Calculated properties

* θ-Al2O3 (C2/m, monoclinic), aluminum-vacancy-assisted migration of aluminum-site yttrium, path: the lowest for long-range travel along one line, charge -3: PBEsol (remark: a rival form or path lies close; not checked against measurements) minimum eigenvalue of ΔPij = Pij(saddle) − ⟨Pij(ground state)⟩, averaged over orientations, P being the elastic dipole tensor (positive for expansion) -14.4 eV, intermediate principal value of the saddle-point elastic dipole tensor relative to the orientation-averaged ground state (positive = expansive) 8.3 eV, largest principal value of the saddle-point elastic dipole tensor relative to the orientationally averaged ground-state dipole tensor (positive for lattice expansion) 22.6 eV
* GaAs, interstitial manganese (Mn_i) diffusion, path: the lowest for long-range travel, charge +1: PBEsol (remark: a rival form or path lies close; the same calculation in r2SCAN missed its lab check) minimum eigenvalue of ΔPij = Pij(saddle) − ⟨Pij(ground state)⟩, averaged over orientations, P being the elastic dipole tensor (positive for expansion) -0.6 eV, intermediate principal value of the saddle-point elastic dipole tensor relative to the orientation-averaged ground state (positive = expansive) 2.0 eV, largest principal value of the saddle-point elastic dipole tensor relative to the orientationally averaged ground-state dipole tensor (positive for lattice expansion) 2.3 eV
* W, tungsten-vacancy-assisted migration of tungsten-site gold, path: the lowest for long-range travel: PBEsol (remark: this method missed its lab check) minimum eigenvalue of ΔPij = Pij(saddle) − ⟨Pij(ground state)⟩, averaged over orientations, P being the elastic dipole tensor (positive for expansion) -3.4 eV, intermediate principal value of the saddle-point elastic dipole tensor relative to the orientation-averaged ground state (positive = expansive) 2.8 eV, largest principal value of the saddle-point elastic dipole tensor relative to the orientationally averaged ground-state dipole tensor (positive for lattice expansion) 6.4 eV
* wurtzite BeO, interstitial platinum (Pt_i) diffusion, path: the lowest for long-range travel within one plane, charge 0: HSE06 (remark: a rival form or path lies close; not checked against measurements) minimum eigenvalue of ΔPij = Pij(saddle) − ⟨Pij(ground state)⟩, averaged over orientations, P being the elastic dipole tensor (positive for expansion) -5.8 eV, intermediate principal value of the saddle-point elastic dipole tensor relative to the orientation-averaged ground state (positive = expansive) -3.5 eV, largest principal value of the saddle-point elastic dipole tensor relative to the orientationally averaged ground-state dipole tensor (positive for lattice expansion) 6.4 eV
* alpha-Ti (P63/mmc), Ni migration by the vacancy mechanism, path: the lowest for long-range travel within one plane, on Ti's site, paired with a vacancy of Ti: RPBE (remark: a rival form or path lies close; the same calculation in PBEsol missed its lab check) minimum eigenvalue of ΔPij = Pij(saddle) − ⟨Pij(ground state)⟩, averaged over orientations, P being the elastic dipole tensor (positive for expansion) 0.4 eV, intermediate principal value of the saddle-point elastic dipole tensor relative to the orientation-averaged ground state (positive = expansive) 1.2 eV, largest principal value of the saddle-point elastic dipole tensor relative to the orientationally averaged ground-state dipole tensor (positive for lattice expansion) 4.5 eV
* zircon (ZrSiO4), interstitial nitrogen (N_i) diffusion, path: the lowest for long-range travel, charge -3: PBEsol (remark: a rival form or path lies close; not checked against measurements) minimum eigenvalue of ΔPij = Pij(saddle) − ⟨Pij(ground state)⟩, averaged over orientations, P being the elastic dipole tensor (positive for expansion) -10.6 eV, intermediate principal value of the saddle-point elastic dipole tensor relative to the orientation-averaged ground state (positive = expansive) -7.9 eV, largest principal value of the saddle-point elastic dipole tensor relative to the orientationally averaged ground-state dipole tensor (positive for lattice expansion) -0.3 eV
* 4H-SiC (P63mc), Cr migration by the interstitial mechanism, path: the lowest for long-range travel within one plane, charge +1: PBEsol (remark: a change of spin could lower the barrier; the supercell may bias an open shell's anisotropy; not checked against measurements) minimum eigenvalue of ΔPij = Pij(saddle) − ⟨Pij(ground state)⟩, averaged over orientations, P being the elastic dipole tensor (positive for expansion) -4.7 eV, intermediate principal value of the saddle-point elastic dipole tensor relative to the orientation-averaged ground state (positive = expansive) 8.1 eV, largest principal value of the saddle-point elastic dipole tensor relative to the orientationally averaged ground-state dipole tensor (positive for lattice expansion) 29.9 eV
* tetragonal HfSiO4 (I41/amd, tetragonal), interstitial manganese (Mn_i) diffusion, path: the lowest for long-range travel along one line, charge +3: PBEsol (remark: the supercell may bias an open shell's anisotropy; not checked against measurements) minimum eigenvalue of ΔPij = Pij(saddle) − ⟨Pij(ground state)⟩, averaged over orientations, P being the elastic dipole tensor (positive for expansion) -2.8 eV, intermediate principal value of the saddle-point elastic dipole tensor relative to the orientation-averaged ground state (positive = expansive) 1.0 eV, largest principal value of the saddle-point elastic dipole tensor relative to the orientationally averaged ground-state dipole tensor (positive for lattice expansion) 3.2 eV
* zinc-blende GaP (F-43m), Ag migration by the interstitial mechanism, path: the lowest for long-range travel, charge +1: PBEsol (remark: a rival form or path lies close; not checked against measurements) minimum eigenvalue of ΔPij = Pij(saddle) − ⟨Pij(ground state)⟩, averaged over orientations, P being the elastic dipole tensor (positive for expansion) -1.3 eV, intermediate principal value of the saddle-point elastic dipole tensor relative to the orientation-averaged ground state (positive = expansive) 3.2 eV, largest principal value of the saddle-point elastic dipole tensor relative to the orientationally averaged ground-state dipole tensor (positive for lattice expansion) 3.2 eV
* rutile GeO2 (P42/mnm, tetragonal), interstitial vanadium diffusion, path: the lowest for long-range travel along one line, charge +3: HSE06 (remark: the supercell may bias an open shell's anisotropy; not checked against measurements) minimum eigenvalue of ΔPij = Pij(saddle) − ⟨Pij(ground state)⟩, averaged over orientations, P being the elastic dipole tensor (positive for expansion) -0.6 eV, intermediate principal value of the saddle-point elastic dipole tensor relative to the orientation-averaged ground state (positive = expansive) 2.5 eV, largest principal value of the saddle-point elastic dipole tensor relative to the orientationally averaged ground-state dipole tensor (positive for lattice expansion) 2.5 eV
* MgO (Fm-3m), Pd migration by the interstitial mechanism, path: the lowest for long-range travel, charge 0: r2SCAN (remark: not checked against measurements) minimum eigenvalue of ΔPij = Pij(saddle) − ⟨Pij(ground state)⟩, averaged over orientations, P being the elastic dipole tensor (positive for expansion) -3.4 eV, intermediate principal value of the saddle-point elastic dipole tensor relative to the orientation-averaged ground state (positive = expansive) 0.3 eV, largest principal value of the saddle-point elastic dipole tensor relative to the orientationally averaged ground-state dipole tensor (positive for lattice expansion) 4.7 eV
* cubic Y2O3 (Ia-3), As migration by the interstitial mechanism, path: the lowest for long-range travel, charge +3: HSE06 (remark: not checked against measurements) minimum eigenvalue of ΔPij = Pij(saddle) − ⟨Pij(ground state)⟩, averaged over orientations, P being the elastic dipole tensor (positive for expansion) -1.0 eV, intermediate principal value of the saddle-point elastic dipole tensor relative to the orientation-averaged ground state (positive = expansive) 5.1 eV, largest principal value of the saddle-point elastic dipole tensor relative to the orientationally averaged ground-state dipole tensor (positive for lattice expansion) 13.8 eV